First-principles data

When D022 niobium trialuminide is calculated with DFT-LDA, the mean density of states in a window of roughly ±0.2 eV centred on E_F is 0.129 states/eV per atom.
When CaNi2Si2 (space group I4/mmm) (on the lattice of LaNi2Si2) is calculated with DFT-LDA, the mean density of states in a window of roughly ±0.2 eV centred on E_F is 0.568 states/eV per atom.
We ran DFT (r2SCAN) on gold and found that its mean density of states in a window of roughly ±0.2 eV centred on E_F is 0.271 states/eV per atom and its Fermi velocity averaged over the Fermi surface is 14.26 10⁵ m/s.
We ran DFT (r2SCAN) on MoWC2 (space group R-3m) and found that its mean density of states in a window of roughly ±0.2 eV centred on E_F is 0.552 states/eV per atom and its Fermi velocity averaged over the Fermi surface is 6.475 10⁵ m/s.
When Ti3NbCN3 (space group P4mm) is calculated with DFT (r2SCAN), the mean density of states in a window of roughly ±0.2 eV centred on E_F is 0.388 states/eV per atom.
When Heusler LiPd2Ge (space group Fm-3m) is calculated with r2SCAN+rVV10, the mean density of states in a window of roughly ±0.2 eV centred on E_F is 0.421 states/eV per atom and the Fermi velocity averaged over the Fermi surface is 7.619 10⁵ m/s.
We ran DFT (r2SCAN) on NiCuRu (space group P3m1) and found that its mean density of states in a window of roughly ±0.2 eV centred on E_F is 1.072 states/eV per atom, its Fermi velocity averaged over the Fermi surface is 3.269 10⁵ m/s, its G_VRH is 98.36 GPa, its Young's modulus E in the Hill approximation is 257.9 GPa, its C11 is 400.9 GPa and its C12 is 169.3 GPa.
We ran DFT (PBE) on titanium carbide (space group Fm-3m) (on the lattice of ZrC) and found that its mean density of states in a window of roughly ±0.2 eV centred on E_F is 0.184 states/eV per atom and its Fermi velocity averaged over the Fermi surface is 5.230 10⁵ m/s.
When C15 Rh2La (space group Fd-3m) is calculated with DFT (r2SCAN), the mean density of states in a window of roughly ±0.2 eV centred on E_F is 0.445 states/eV per atom.
When LaNiBN (space group P4/nmm) is calculated with DFT (PBE), the mean density of states in a window of roughly ±0.2 eV centred on E_F is 0.452 states/eV per atom.
We ran DFT-LDA on TaTiC2 (space group P4/mmm) and found that its mean density of states in a window of roughly ±0.2 eV centred on E_F is 0.290 states/eV per atom, its Fermi velocity averaged over the Fermi surface is 6.863 10⁵ m/s, its G_VRH is 239.4 GPa, its Young's modulus E in the Hill approximation is 576.6 GPa, its C11 is 629.7 GPa and its C12 is 221.7 GPa.
We ran AM05 on LuN2 (space group Fm-3m) and found that its mean density of states in a window of roughly ±0.2 eV centred on E_F is 1.213 states/eV per atom and its Fermi velocity averaged over the Fermi surface is 3.590 10⁵ m/s.
When sodium zinc antimonide (space group P4/nmm) (-2% biaxial strain in the (001) plane) is calculated with PW91 (remark: doubtful), the mean density of states in a window of roughly ±0.2 eV centred on E_F is 0.080 states/eV per atom.
Experiment gives Ag (Fm-3m) at ambient pressure a plasma energy of 8.88 eV (Drude fit to reflectance). When Ag (space group Fm-3m) (at 10 GPa) is calculated with PBE+D3(BJ), the mean density of states in a window of roughly ±0.2 eV centred on E_F is 0.251 states/eV per atom, the Fermi velocity averaged over the Fermi surface is 14.57 10⁵ m/s, the intraband plasma frequency ω_p (isotropic average) is 9.491 eV and the mean ρ_0 × λ over crystal directions is 8.046 10⁻¹⁶ Ω m².
We ran DFT (r2SCAN) on CoNiSi4 (space group P4/mmm) and found that its mean density of states in a window of roughly ±0.2 eV centred on E_F is 0.173 states/eV per atom, its intraband plasma frequency ω_p (isotropic average) is 5.811 eV, its ω_p (basal plane) is 5.958 eV, its unscreened plasma frequency along c is 5.503 eV, its mean ρ_0 × λ over crystal directions is 14.56 10⁻¹⁶ Ω m² and its (ρλ)_ab is 13.99 10⁻¹⁶ Ω m².
When AuCu I (+1.5% biaxial strain in the (001) plane, other dimensions held) is calculated with RPBE, the mean density of states in a window of roughly ±0.2 eV centred on E_F is 0.264 states/eV per atom and the Fermi velocity averaged over the Fermi surface is 13.49 10⁵ m/s.